DFT results

We ran HSE06 on the (110) surface of Mg2Zn3Al2 (space group C2/m) (11.1 Å film) (remark: doubtful: it includes the strain energy of another functional's geometry) and found that its surface energy is 0.86 J/m2.

When L12 MgPt₃(1 1 1) (slab thickness = 11.3 Å) is calculated with HSE06 (remark: doubtful: it includes the strain energy of another functional's geometry), the surface energy is 1.61 J/m2.

When LaYP₂(101̄0) (space group R3̄m, No. 166) (slab thickness = 10.6 Å) is calculated with PBEsol, the surface energy is 1.74 J/m2.

We ran PET-MAD-S 1.6 (machine-learned potential) on AgAlSe₂(101̄0) (space group R3̄m, No. 166) (slab thickness = 6.4 Å) and found that its surface energy is 0.21 J/m2.